compound	symmetry	system	theory	atomic volume [A^3/atom]
Li₂Ta₂SeS₃	#156	uniaxial [1-100] strain of -1.5%	PBEsol	15.7